Simulation summary

| Compound | Space group | Case | Functional | Remark | Enthalpy relative to the Pmmm structure [meV/atom] |
|---|---|---|---|---|---|
| tetragonal RbPbI2Br | P4/mmm | at 1.5 GPa | r²SCAN+D3(BJ) | doubtful: it includes the strain energy of another functional's geometry | 24.55 |